Calculations on W<sub>3</sub>MoSe<sub>8</sub> in Pmm2 with HSE06@PBE yield a calculated energy band gap of 1.24 eV. With PBEsol, we obtain for YSc<sub>4</sub>N<sub>5</sub> in R-3m a lattice parameter a of 3.215 angstrom, a length of lattice vector c of 39.38 angstrom, a ρ of 4.789 g/cm3, a mean nearest-neighbor separation of 2.264 angstrom, a shortest center-to-vertex distance in the Y coordination polyhedron of 2.355 angstrom and a longest Y bond length in the first coordination shell of 2.355 angstrom. With SevenNet-0 (machine-learned potential), we obtain for SrPbHf<sub>2</sub>O<sub>6</sub> in P4/mmm (remark: without LO-TO splitting) an ω<sub>max</sub>(Γ) of 760 cm-1. With PBEsol, we obtain for PbHgAsBr in R3m (on the lattice of CdHgAsBr) a mean nearest-neighbor separation of 2.590 angstrom and an avg. NN distance at the Pb site (3 neighbors) of 2.727 angstrom. With PET-OMat-S (machine-learned potential), we obtain for ZrNF in F-43m a volume of 11.8 Å^3/atom. Calculations on LaLuAl<sub>2</sub>O<sub>6</sub> in R32 with PBE yield a calculated energy band gap of 4.82 eV. With PBE, we obtain for In<sub>2</sub>Ga<sub>2</sub>AlN<sub>5</sub> in C222<sub>1</sub> a volume of 13.1 Å^3/atom. Calculations on Sr2TiZrO6 in P4/mmm with SCAN (remark: doubtful: it includes the strain energy of another functional's geometry) yield a formation enthalpy of -3.57 eV atom⁻¹.